DFT results

D019 Ti3Sn (P63/mmc) by LDA => electronic DOS in a window of about ±0.2 eV centered on the Fermi energy 1.021 states/eV per atom
CuMgO2 (I4_1/amd) by r2SCAN => electronic DOS in a window of about ±0.2 eV centered on the Fermi energy 0.333 states/eV per atom, energy difference ΔE with respect to the P21/m phase -27.43 meV atom⁻¹
L12 Ir3Zr by LDA => electronic DOS in a window of about ±0.2 eV centered on the Fermi energy 0.719 states/eV per atom, average vF 5.013 10⁵ m/s
Ta4N5 (I4/m) by LDA => electronic DOS in a window of about ±0.2 eV centered on the Fermi energy 0.177 states/eV per atom
Bi2Co3In2Pd3 (Pmm2) by r2SCAN => electronic DOS in a window of about ±0.2 eV centered on the Fermi energy 0.565 states/eV per atom, spin polarization around the Fermi energy -16.64 %, max. atomic spin moment ms 1.738 μB
CoFeSi (P-3m1) by PBE (remark: doubtful) => electronic DOS in a window of about ±0.2 eV centered on the Fermi energy 0.526 states/eV per atom, spin polarization around the Fermi energy -0.34 %
hexagonal dicobalt germanide by PBE => electronic DOS in a window of about ±0.2 eV centered on the Fermi energy 1.112 states/eV per atom
β′-AlNi2Ti by LDA => electronic DOS in a window of about ±0.2 eV centered on the Fermi energy 0.846 states/eV per atom, average vF 3.080 10⁵ m/s, VRH shear modulus G 73.75 GPa, isotropic Young's modulus in the Voigt–Reuss–Hill (VRH) scheme 196.4 GPa, elastic stiffness c11 250.5 GPa, elastic stiffness c12 166.4 GPa [lab value: AlNi2Ti (phase not stated): Young's modulus 262.3 GPa (reaction phase in brazed joint, nanoindentation)]
SnReS4 (P-6m2) by PBE => electronic DOS in a window of about ±0.2 eV centered on the Fermi energy 0.375 states/eV per atom
D022 Ga3Ta by PBE => electronic DOS in a window of about ±0.2 eV centered on the Fermi energy 0.219 states/eV per atom, average vF 3.733 10⁵ m/s
HgZn2Sn (F-43m) by PBEsol (remark: doubtful: the k-mesh, or the interpolation on it, may be too coarse) => electronic DOS in a window of about ±0.2 eV centered on the Fermi energy 0.381 states/eV per atom
ReSiTi (P-62m), +1% strain applied along the [0001] axis by LDA => electronic DOS in a window of about ±0.2 eV centered on the Fermi energy 0.257 states/eV per atom
ordered Zr0.25Hf0.75Si (Pm) by LDA (VWN) => electronic DOS in a window of about ±0.2 eV centered on the Fermi energy 0.236 states/eV per atom
MnRh (Pm-3m) by PBE => electronic DOS in a window of about ±0.2 eV centered on the Fermi energy 0.725 states/eV per atom, average vF 4.418 10⁵ m/s, spin polarization around the Fermi energy 74.38 %, max. atomic spin moment ms 3.341 μB [lab value: MnRh (tetragonal CuAu (L1_0) type, P4/mmm): ordered moment 2.3 μB (for Mn, 77 K, neutron diffraction)]
Cr2Te3 (R-3) by r2SCAN (remark: doubtful) => electronic DOS in a window of about ±0.2 eV centered on the Fermi energy 0.193 states/eV per atom, spin polarization around the Fermi energy 57.02 %
NbWO4 (P-6m2) by r2SCAN+D3(BJ) => electronic DOS in a window of about ±0.2 eV centered on the Fermi energy 0.424 states/eV per atom